DFT results

Task: estimate the r2SCAN result for the (010) surface plane of triclinic HfTi3O8 (space group P-1) (terminated by O over O, O, O and Hf, from the bulk band edges).
Answer: ionization potential (IP) 7.7 eV

Q: What does HSE06 give for the (111) surface plane of triclinic C12H8Hg2I4N6 (space group P-1) (terminated by I (out of C2N2I) over I, Hg, 2 H, H, C2N2 (out of C2N2I) and CN, from the bulk band edges)?
A: The ionization potential (IP) is 7.1 eV.

Q: What does r2SCAN give for the (110) surface plane of rocksalt rubidium fluoride (terminated by half a layer of RbF over RbF, from the bulk band edges)?
A: The ionization potential (IP) is 6.2 eV.

Task: estimate the HSE06 result for the (001) surface plane of monoclinic Cs3SbS4·H2O (space group P21/c) (terminated by Cs over S, from the bulk band edges).
Answer: ionization potential (IP) 5.1 eV

Q: What does r2SCAN+U+rVV10 give for the (010) surface plane of orthorhombic NH4CoPO4·H2O (space group Pmn21) (terminated by 2 H over N, 2 H and O, from the bulk band edges)?
A: The ionization potential (IP) is 3.4 eV.

Task: estimate the r2SCAN+rVV10 result for the (101) surface plane of orthorhombic (H3O)CdCl3 (space group Pnma) (terminated by Cl over 2 Cl, from the bulk band edges).
Answer: ionization potential (IP) 7.9 eV

Task: estimate the r2SCAN result for the (100) surface plane of tetragonal Sr2MgGe2O7 (space group P-421m) (terminated by O over Sr, from the bulk band edges).
Answer: ionization potential (IP) 7.7 eV

Q: What does r2SCAN give for the (101) surface plane of tetragonal CsAgF3 (space group I4/mcm) (terminated by half a layer of CsF over F, from the bulk band edges)?
A: The ionization potential (IP) is 5.9 eV.

Task: estimate the HSE06 result for the (102) surface plane of tetragonal NdBi2O4Cl (space group P4/mmm) (terminated by O over O and Bi, from the bulk band edges) (remark: 4f levels left out).
Answer: ionization potential (IP) 6.4 eV

Q: What does r2SCAN give for the (010) surface plane of monoclinic Sr2AgAuO4 (space group C2/m) (terminated by AgAuO2 over O, from the bulk band edges)?
A: The ionization potential (IP) is 6.3 eV.

Task: estimate the r2SCAN+rVV10 result for the (0001) surface plane of rhombohedral CaBi2O4 (space group R-3m) (terminated by Bi over O, from the bulk band edges).
Answer: ionization potential (IP) 4.7 eV

Q: What does r2SCAN+U give for the (111) surface plane of tavorite vanadium fluorophosphate (terminated by O (out of OF) over PO, from the bulk band edges)?
A: The ionization potential (IP) is 7.4 eV.

Q: What does HSE06 give for the (001) surface plane of orthorhombic Co2(TeO3)F2 (space group Pnma) (terminated by Te over 2 O (out of O2F2), 2 F (out of O2F2), O and 2 Co, from the bulk band edges)?
A: The ionization potential (IP) is 6.6 eV.

Q: What does HSE06 give for the (110) surface plane of cubic Zn4OS3 (space group P-43m) (terminated by Zn2OS over Zn, from the bulk band edges)?
A: The ionization potential (IP) is 6.3 eV.

Task: estimate the HSE06 result for the (120) surface plane of orthorhombic Ag2SnGeS4 (space group Pmn21) (terminated by Sn over AgS2 and S, from the bulk band edges).
Answer: ionization potential (IP) 5.7 eV

Q: What does r2SCAN give for the (101) surface plane of tetragonal indium monoxide (space group I4/mmm) (terminated by O over In, from the bulk band edges)?
A: The ionization potential (IP) is 5.2 eV.

Q: What does r2SCAN give for the (110) surface plane of monoclinic CuGaTeS (space group Cc) (terminated by Cu over Te, from the bulk band edges)?
A: The ionization potential (IP) is 5.0 eV.

Q: What does HSE06 give for the (01-12) surface plane of rhombohedral sodium stannate trihydrate (space group R-3) (terminated by H over O and Na, from the bulk band edges)?
A: The ionization potential (IP) is 7.0 eV.

Q: What does HSE06 give for the (1-10) surface plane of triclinic C26H20N4O18Tb2 (space group P-1) (terminated by H (out of C2H2O) over H, O (out of CO), H (out of CH), H (out of HO), O (out of HO), C (out of CH), C (out of CO), O, C2HO (out of C2H2O) and C, from the bulk band edges) (remark: 4f levels left out)?
A: The ionization potential (IP) is 7.4 eV.

Q: What does r2SCAN+U give for the (110) surface plane of orthorhombic MnAlCrO4 (space group Imma) (terminated by half a layer of Mn over 2 O, from the bulk band edges)?
A: The ionization potential (IP) is 4.9 eV.

Q: What does r2SCAN give for the (101) surface of CuAlSeS (space group I212121) (ending in Cu over Se, from the bulk band edges)?
A: The ionization potential (IP) is 5.3 eV.

Task: estimate the r2SCAN+U result for the (01-1) surface of KNaFeSi4O10 (space group P-1) (ending in O over Fe, from the bulk band edges).
Answer: ionization potential (IP) 4.2 eV

Task: estimate the r2SCAN+rVV10 result for the (100) surface plane of monoclinic Ge2SiS4 (space group P21/c) (terminated by Ge over S, from the bulk band edges).
Answer: ionization potential (IP) 5.8 eV

Task: estimate the r2SCAN+U result for the (001) surface plane of monoclinic MgMnGe2O6 (space group C2/c) (terminated by 2 O over O, from the bulk band edges).
Answer: ionization potential (IP) 6.0 eV